According to r2SCAN, a (4-3-11) slab of BBe12C7 (R-3, no. 148) has an ionization energy of 3.5 eV. At the HSE06 level, BiO4Y (I41/a, no. 88) shows a calculated minimum direct band gap of 2.52 eV and a calculated E_gap with SO coupling of 2.50 eV. At the r2SCAN level, GaGeVO5 (Pnma) shows a largest site-resolved magnetic moment of 1.52 μ_B, a volume magnetization μ0M of 0.00 T and an energy by which FM order is favored over the best competing order of -15 meV per magnetic atom. According to r²SCAN+rVV10, Al7N6O2Rb (I-4m2, no. 119) has a magnetic moment per atom of 0.0 μB per atom. At the r2SCAN level, BiPtTe (P-3m1) shows a formation energy from the elements of -0.3 eV per atom. According to HSE06, Li3N2Y (Ia-3, no. 206) has a calculated band gap of 3.0 eV. At the r2SCAN level, WIr8Tl (Cmmm) shows a volume of 16 Å³ per atom. According to r2SCAN, Al2CuFe (Fm-3m, no. 225) has a largest site-resolved magnetic moment of 1.85 μ_B, a volume magnetization μ0M of 0.00 T, a modulus of the electron spin polarization P(EF) of 0.00 % and an energy by which FM order is favored over the best competing order of -48 meV per magnetic atom.